Calculated properties

GGA-PBEsol predicts that a 2D sheet of Pb4Te3Se (remark: doubtful: the cell and its end members may not have kept one structure) has an alloy formation energy referenced to the corresponding PbSe and PbTe sheets of 14.71 meV per atom.